Computed values

At the ωB97X-D3(BJ) level, the gas-phase ligand exchange YCl3 + SiH2Cl2 → YHCl2 + SiHCl3 shows a Y-H distance (new bond in the first product) of 1.97 Å, a Y-H Mayer bond order (new bond in the first product) of 0.95, a Hirshfeld charge on the Y in the first product of 0.86 e, a Si-Cl distance (new bond in the second product) of 2.03 Å, a Si-Cl Mayer bond order (new bond in the second product) of 1.22 and a Hirshfeld charge on the Si in the second product of 0.35 e.